r2SCAN+rVV10 predicts that Ca2 Ce1 Li1 Te4 in P2/m has an average partial charge on lithium by Bader partitioning of 0.91 e, an average partial charge on calcium by Bader partitioning of 1.47 e, an average partial charge on cerium by Bader partitioning of 1.71 e and an average partial charge on tellurium by Bader partitioning of -1.39 e. r2SCAN predicts that Ca2 Ge1 Rh3 in R-3m has an average partial charge on calcium by Bader partitioning of 1.32 e, an average partial charge on rhodium by Bader partitioning of -0.83 e and an average partial charge on germanium by Bader partitioning of -0.14 e. r2SCAN+rVV10 gives C3H7ClOSn in P2_1/c an average partial charge on tin by Bader partitioning of 1.37 e, an average partial charge on hydrogen by Bader partitioning of 0.02 e, an average partial charge on carbon by Bader partitioning of 0.14 e, an average partial charge on oxygen by Bader partitioning of -1.23 e and an average partial charge on chlorine by Bader partitioning of -0.70 e. r2SCAN predicts that Ac1 H1 Sn1 Zn1 in P3m1 has an average partial charge on actinium by Bader partitioning of 1.76 e, an average partial charge on zinc by Bader partitioning of -0.02 e, an average partial charge on tin by Bader partitioning of -1.14 e and an average partial charge on hydrogen by Bader partitioning of -0.60 e. r2SCAN gives Ga3 Ge1 Ni12 in P4/mmm an average partial charge on nickel by Bader partitioning of -0.13 e, an average partial charge on gallium by Bader partitioning of 0.46 e and an average partial charge on germanium by Bader partitioning of 0.22 e. r2SCAN+rVV10 gives ReSbOF9 in P21/c an average partial charge on rhenium by Bader partitioning of 3.02 e, an average partial charge on antimony by Bader partitioning of 3.38 e, an average partial charge on oxygen by Bader partitioning of -0.61 e and an average partial charge on fluorine by Bader partitioning of -0.64 e. r2SCAN gives Sc6 Sn5 in Ibam an average partial charge on scandium by Bader partitioning of 1.44 e and an average partial charge on tin by Bader partitioning of -1.73 e. r2SCAN predicts that Au1 Sc1 Zr1 in Pnma has an average partial charge on scandium by Bader partitioning of 1.47 e, an average partial charge on zirconium by Bader partitioning of 1.39 e and an average partial charge on gold by Bader partitioning of -2.86 e. r2SCAN gives CaNiAl3 in P21/m an average partial charge on calcium by Bader partitioning of 1.29 e, an average partial charge on nickel by Bader partitioning of -3.35 e and an average partial charge on aluminum by Bader partitioning of 0.69 e. r2SCAN predicts that Cu1 Ge1 La3 in C2/m has an average partial charge on lanthanum by Bader partitioning of 1.00 e, an average partial charge on copper by Bader partitioning of -1.18 e and an average partial charge on germanium by Bader partitioning of -1.83 e. r2SCAN gives As4 Co1 Pd1 Sr2 in Amm2 an average partial charge on strontium by Bader partitioning of 1.43 e, an average partial charge on cobalt by Bader partitioning of 0.12 e, an average partial charge on palladium by Bader partitioning of -0.41 e and an average partial charge on arsenic by Bader partitioning of -0.64 e. r2SCAN predicts that Ba2Pd4AuSb3 in P-4m2 has an average partial charge on barium by Bader partitioning of 1.32 e, an average partial charge on palladium by Bader partitioning of -0.51 e, an average partial charge on gold by Bader partitioning of -0.46 e and an average partial charge on antimony by Bader partitioning of -0.05 e.